First-principles data

Crystal; Symmetry; Case; Functional; Remark; Result
SrAuSi; #187; Ga atom occupying a Si lattice site, 1 out of 8; DFT-PBEsol; -; electronic density of states near the Fermi level (within about 0.4 eV) 0.569 states/eV per atom
TiNbRu2; #123; (110)-oriented surface, 4.3 Å thick film; GAM; doubtful; electronic density of states near the Fermi level (within about 0.2 eV) 0.885 states/eV per atom
YNi2CuGa4; #166; (11-20)-oriented surface, 4.1 Å thick film; HSEsol; doubtful: it includes the strain energy of another functional's geometry; surface formation energy 1.44 J/m^2
TaMoRuPt; #47; -; DFT-r2SCAN; -; volume 15.3 Å3/atom